DFT results

Crystal  Case  Theory  Remark  Result
reaction CH3CH2I* → CH3CHI* + H* on Ir(111) precovered with 1.9 hfac per nm²  1.61 nm² cell, hfac: hexafluoroacetylacetonate  harmonic transition-state theory on rev-vdW-DF2  this method missed its lab check on clean surfaces' barriers  log10 of the forward rate constant in s⁻¹ (200 °C) 5.0; log10 of the forward rate constant in s⁻¹ (300 °C) 6.2; log10 of the forward rate constant in s⁻¹ (400 °C) 7.1; log10 of the backward rate constant in s⁻¹ (300 °C, per site at unit coverages) 7.7
reaction Mo((CH3)3CNH)((CH3)3CN)N* + H* → Mo((CH3)3CN)N* + (CH3)3CNH2* on Mo/N-terminated β-Mo2N(001)  -  harmonic transition-state theory on rev-vdW-DF2  this method missed its lab check on barriers; the barrier may be far too high, as the path may not begin at the reactant's lowest pose; only an estimate, as no saddle converged  log10 of the forward rate constant in s⁻¹ (200 °C, per site at unit coverages) -6.1; log10 of the forward rate constant in s⁻¹ (300 °C, per site at unit coverages) -2.4; log10 of the forward rate constant in s⁻¹ (400 °C, per site at unit coverages) 0.1
Cl loss from Si2Cl6* to give SiCl2SiCl3* and Cl* on the Si-terminated (112) facet of tetragonal-phase MoSi2 already carrying 4.8 I adatoms per nm²  1.24 nm² of surface per periodic cell  harmonic transition-state theory on RPBE//rev-vdW-DF2  the barrier may be too high, as the path starts above the reactants' lowest state; the surface itself rearranges; the layer rearranges into a higher form than its reference, and a lower one may exist; may be too fast, as any rise to the separated fragments isn't counted; the reactant is unbound in this method, so this means little  log10 of the forward rate constant in s⁻¹ (200 °C) -27.0; log10 of the forward rate constant in s⁻¹ (300 °C) -20.3; log10 of the forward rate constant in s⁻¹ (400 °C) -15.5
formation of adsorbed 1,5-cyclooctadiene and O* from cyclo[CH(O)CH2CH2CHCHCH2CH2CH]* on Pt(111)  cod: 1,5-cyclooctadiene  harmonic transition-state theory on RPBE//rev-vdW-DF2  -  log10 of the forward rate constant in s⁻¹ (200 °C) 1.9; log10 of the forward rate constant in s⁻¹ (300 °C) 4.0; log10 of the forward rate constant in s⁻¹ (400 °C) 5.4; log10 of the backward rate constant in s⁻¹ (300 °C, per site at unit coverages) 1.7
H2O* + O* → 2 OH* on the Hf/N-terminated HfN(100) surface  -  harmonic transition-state theory on r2SCAN+rVV10//rev-vdW-DF2  the same calculation in rev-vdW-DF2 missed its lab check on barriers  log10 of the forward rate constant in s⁻¹ (200 °C, per site at unit coverages) 9.5; log10 of the forward rate constant in s⁻¹ (300 °C, per site at unit coverages) 10.0; log10 of the forward rate constant in s⁻¹ (400 °C, per site at unit coverages) 10.3; log10 of the backward rate constant in s⁻¹ (300 °C, per site at unit coverages) -5.5
Mo(C6H6)2* → Mo(cyclo[CCHCHCHCHCH])(C6H6)* + H* on NH-precovered Mo(321) (10.8 NH/nm²)  1.67 nm² of surface per periodic cell  harmonic transition-state theory on optB88-vdW//rev-vdW-DF2  the same calculation in rev-vdW-DF2 missed its lab check on clean surfaces' barriers; an adsorbed state may be short-lived; it may split as it lands; may be too fast, as any rise to the separated fragments isn't counted  log10 of the forward rate constant in s⁻¹ (200 °C) 6.4; log10 of the forward rate constant in s⁻¹ (300 °C) 7.5; log10 of the forward rate constant in s⁻¹ (400 °C) 8.2
AlH(CH3)2* → Al(CH3)2* + H* over Al-terminated Al3Ti(110) in the presence of 3.6 N(CH3)2 per nm²  1.4 nm² of surface per periodic cell  harmonic transition-state theory on optB88-vdW//rev-vdW-DF2  the same calculation in rev-vdW-DF2 missed its lab check on clean surfaces' barriers; the layer rearranges into a higher form than its reference, and a lower one may exist; an adsorbed state may be short-lived; it may split as it lands; only an estimate, as no saddle converged  log10 of the forward rate constant in s⁻¹ (200 °C) 11.6; log10 of the forward rate constant in s⁻¹ (300 °C) 11.7; log10 of the forward rate constant in s⁻¹ (400 °C) 11.8
elementary step Ni(CH2CHCH2)2(ads) → Ni(CH2CHCH2)(CH2CCH2)(ads) + H(ads) on SiCl-precovered (8.6 nm⁻²) δ-Ni2Si(100) with Ni termination, indexed in the b < a < c setting  1.05 nm² of surface per periodic cell  harmonic transition-state theory on r2SCAN+rVV10//rev-vdW-DF2  the same calculation in rev-vdW-DF2 missed its lab check on clean surfaces' barriers; the layer has a lower arrangement that the search missed; the surface itself rearranges; the layer rearranges into a higher form than its reference, and a lower one may exist; the barrier may be too low, as DFT didn't follow the whole path  log10 of the forward rate constant in s⁻¹ (200 °C) -42.0; log10 of the forward rate constant in s⁻¹ (300 °C) -32.8; log10 of the forward rate constant in s⁻¹ (400 °C) -26.4; log10 of the reaction probability per collision from the gas (300 °C, if the layer doesn't block it) -45.2
loss of one O atom from adsorbed RuOF4 to the Ru(0001) surface, leaving RuF4* and O*, at a CO precoverage of 7.9 per nm²  1.02 nm² of surface per periodic cell  harmonic transition-state theory on rev-vdW-DF2  this method missed its lab check on clean surfaces' barriers; may be too fast, as any rise to the separated fragments isn't counted  log10 of the forward rate constant in s⁻¹ (200 °C) 11.1; log10 of the forward rate constant in s⁻¹ (300 °C) 11.4; log10 of the forward rate constant in s⁻¹ (400 °C) 11.6; log10 of the reaction probability per collision from the gas (300 °C, if the layer doesn't block it) 0.0
AlH2(CH3)(a) → AlH2(a) + CH3(a) at the Al-terminated Ni2Al3(10-11) surface  -  harmonic transition-state theory on optB88-vdW//rev-vdW-DF2  the same calculation in rev-vdW-DF2 missed its lab check on barriers  log10 of the forward rate constant in s⁻¹ (200 °C) 4.8; log10 of the forward rate constant in s⁻¹ (300 °C) 6.1; log10 of the forward rate constant in s⁻¹ (400 °C) 7.0; log10 of the backward rate constant in s⁻¹ (300 °C, per site at unit coverages) 6.2; log10 of the reaction probability per collision from the gas (300 °C) 0.0
the reaction CH3NCH* → CH3NC* + H* on Si-terminated Mo5Si3(110)  -  harmonic transition-state theory on optB88-vdW//rev-vdW-DF2  the same calculation in rev-vdW-DF2 missed its lab check on barriers; the barrier may be too low, as DFT didn't follow the whole path; a much lower path may exist  log10 of the forward rate constant in s⁻¹ (200 °C) 3.3; log10 of the forward rate constant in s⁻¹ (300 °C) 5.4; log10 of the forward rate constant in s⁻¹ (400 °C) 6.8; log10 of the backward rate constant in s⁻¹ (300 °C, per site at unit coverages) 6.2
reaction Ru(Me-amd)(CO)* → Ru(Me-amd)* + CO* on Al/Ru-terminated RuAl(110)  Me-amd: N,N'-dimethylacetamidinate  harmonic transition-state theory on optB88-vdW//rev-vdW-DF2  the same calculation in rev-vdW-DF2 missed its lab check on barriers  log10 of the forward rate constant in s⁻¹ (200 °C) 8.0; log10 of the forward rate constant in s⁻¹ (300 °C) 8.9; log10 of the forward rate constant in s⁻¹ (400 °C) 9.6; log10 of the backward rate constant in s⁻¹ (300 °C, per site at unit coverages) 4.5
the reaction SiF3N(CH3)2* → SiF2N(CH3)2* + F* on Si-terminated ZrSi2(021) (axes c < a < b)  -  harmonic transition-state theory on optB88-vdW//rev-vdW-DF2  the same calculation in rev-vdW-DF2 missed its lab check on barriers  log10 of the forward rate constant in s⁻¹ (200 °C) 7.9; log10 of the forward rate constant in s⁻¹ (300 °C) 8.7; log10 of the forward rate constant in s⁻¹ (400 °C) 9.2; log10 of the backward rate constant in s⁻¹ (300 °C, per site at unit coverages) 3.0; log10 of the reaction probability per collision from the gas (300 °C) -3.0
surface reaction Al(C2H5)2Cl* → Al(C2H5)Cl* + C2H5* on η2 CuAl(001) (Al/Cu termination, b < c < a setting)  -  harmonic transition-state theory on r2SCAN+rVV10//rev-vdW-DF2  the same calculation in rev-vdW-DF2 missed its lab check on barriers; no saddle was found on the path  log10 of the forward rate constant in s⁻¹ (200 °C) 10.8; log10 of the forward rate constant in s⁻¹ (300 °C) 11.4; log10 of the forward rate constant in s⁻¹ (400 °C) 11.8; log10 of the backward rate constant in s⁻¹ (300 °C, per site at unit coverages) 10.9; log10 of the reaction probability per collision from the gas (300 °C) 0.0
reaction CH4* → CH3* + H* on Si-terminated C54-TiSi2(111) precovered with 10.3 CH3 per nm²  1.36 nm² of surface per periodic cell  harmonic transition-state theory on r2SCAN+rVV10//rev-vdW-DF2  the same calculation in rev-vdW-DF2 missed its lab check on clean surfaces' barriers; the surface itself rearranges; the layer rearranges into a lower form than its reference; the layer has a lower arrangement that the search missed; the barrier may be too high, as the path starts above the reactants' lowest state; counts from the reactant's rearranged layer; the top may be too high, as its layer is in a higher form than the reactant's; may include a further rebuilding of the surface  log10 of the forward rate constant in s⁻¹ (200 °C) -25.0; log10 of the forward rate constant in s⁻¹ (300 °C) -19.0; log10 of the forward rate constant in s⁻¹ (400 °C) -14.8
reaction RhCl(CO)2* + H* → Rh(CO)2* + HCl* on Si-terminated MnP-type RhSi(011) (axes b < a < c) precovered with 12.6 H per nm²  1.58 nm² of surface per periodic cell  harmonic transition-state theory on rev-vdW-DF2  this method missed its lab check on clean surfaces' barriers; the layer rearranges into a higher form than its reference, and a lower one may exist; it may split as it lands; may be too fast, as any rise to the separated fragments isn't counted  log10 of the forward rate constant in s⁻¹ (200 °C, per site at unit coverages) 0.2; log10 of the forward rate constant in s⁻¹ (300 °C, per site at unit coverages) 2.6; log10 of the forward rate constant in s⁻¹ (400 °C, per site at unit coverages) 4.2
NbCl5(ads) → NbCl4(ads) + Cl(ads) on Si-terminated NbSi2(10-12) at an Cl precoverage of 7.8 nm⁻²  1.53 nm² of surface per periodic cell  harmonic transition-state theory on r2SCAN+rVV10//rev-vdW-DF2  the same calculation in rev-vdW-DF2 missed its lab check on clean surfaces' barriers; the surface itself rearranges; the layer has a lower arrangement that the search missed; the saddle has no imaginary mode on a rigid slab; the layer rearranges into a higher form than its reference, and a lower one may exist; may be too fast, as any rise to the separated fragments isn't counted  log10 of the forward rate constant in s⁻¹ (200 °C) -16.8; log10 of the forward rate constant in s⁻¹ (300 °C) -12.1; log10 of the forward rate constant in s⁻¹ (400 °C) -8.9
the reaction Sc(Me-amd)3* → Sc(CH3NC(CH3)NCH2)(Me-amd)2* + H* on Al/Sc-terminated Al3Sc(111) precovered with 10.3 Sc per nm²  2.03 nm² cell, Me-amd: N,N'-dimethylacetamidinate  harmonic transition-state theory on RPBE//rev-vdW-DF2  the surface itself rearranges; the barrier may be too high, as the path starts above the reactants' lowest state; may be too fast, as any rise to the separated fragments isn't counted  log10 of the forward rate constant in s⁻¹ (200 °C) 7.6; log10 of the forward rate constant in s⁻¹ (300 °C) 8.5; log10 of the forward rate constant in s⁻¹ (400 °C) 9.1
the reaction CH3CH(CH3)CH3* → CH3CH(CH2)CH3* + H* on Al-terminated D023-ZrAl3(110)  -  harmonic transition-state theory on RPBE//rev-vdW-DF2  the reactant is unbound in this method, so this means little  log10 of the forward rate constant in s⁻¹ (200 °C) -3.1; log10 of the forward rate constant in s⁻¹ (300 °C) -0.5; log10 of the forward rate constant in s⁻¹ (400 °C) 1.3
the reaction AlH(CH3)2* → AlH(CH3)* + CH3* on Al/Ni-terminated NiAl(110) precovered with 3.7 (Cp) per nm²  1.64 nm² cell  harmonic transition-state theory on rev-vdW-DF2  this method missed its lab check on clean surfaces' barriers; the layer rearranges into a higher form than its reference, and a lower one may exist; the barrier may be far too high, as the path may not begin at the reactant's lowest pose  log10 of the forward rate constant in s⁻¹ (200 °C) 6.3; log10 of the forward rate constant in s⁻¹ (300 °C) 7.3; log10 of the forward rate constant in s⁻¹ (400 °C) 8.1
H transfer from adsorbed CH3CN to the Ni/Si-terminated NiSi(010) surface (unit cell with b < a < c) to give CH2CN* and H*  -  harmonic transition-state theory on RPBE//rev-vdW-DF2  -  log10 of the forward rate constant in s⁻¹ (200 °C) -1.2; log10 of the forward rate constant in s⁻¹ (300 °C) 1.1; log10 of the forward rate constant in s⁻¹ (400 °C) 2.7; log10 of the backward rate constant in s⁻¹ (300 °C, per site at unit coverages) 5.3; log10 of the reaction probability per collision from the gas (300 °C) -7.5
H transfer from adsorbed HCOOH to adsorbed acac, giving Hacac* + HCOO*, on Rh(100)  Hacac: acetylacetone (enol), acac: acetylacetonate  harmonic transition-state theory on r2SCAN+rVV10//rev-vdW-DF2  the same calculation in rev-vdW-DF2 missed its lab check on barriers; a lower minimum lies just before the saddle  log10 of the forward rate constant in s⁻¹ (200 °C, per site at unit coverages) 13.0; log10 of the forward rate constant in s⁻¹ (300 °C, per site at unit coverages) 13.1; log10 of the forward rate constant in s⁻¹ (400 °C, per site at unit coverages) 13.1
Cl loss from adsorbed RhCl3 to give RhCl2* and Cl* on the Al/Rh termination of RhAl(110) after preadsorption of 11.9 H atoms nm⁻²  1.01 nm² of surface per periodic cell  harmonic transition-state theory on optB88-vdW//rev-vdW-DF2  the same calculation in rev-vdW-DF2 missed its lab check on clean surfaces' barriers; it may split as it lands; may be too fast, as any rise to the separated fragments isn't counted  log10 of the forward rate constant in s⁻¹ (200 °C) 7.9; log10 of the forward rate constant in s⁻¹ (300 °C) 8.8; log10 of the forward rate constant in s⁻¹ (400 °C) 9.4
H loss from Si2H6* to give SiH3SiH2* and H* on the Si-terminated (112) facet of tetragonal-phase WSi2 already carrying 12.9 O adatoms per nm²  1.24 nm² of surface per periodic cell  harmonic transition-state theory on r2SCAN+rVV10//rev-vdW-DF2  the same calculation in rev-vdW-DF2 missed its lab check on clean surfaces' barriers; the surface itself rearranges; may include a further rebuilding of the surface  log10 of the forward rate constant in s⁻¹ (200 °C) -0.5; log10 of the forward rate constant in s⁻¹ (300 °C) 1.9; log10 of the forward rate constant in s⁻¹ (400 °C) 3.5; log10 of the backward rate constant in s⁻¹ (300 °C, per site at unit coverages) -0.5; log10 of the reaction probability per collision from the gas (300 °C, if the layer doesn't block it) -9.1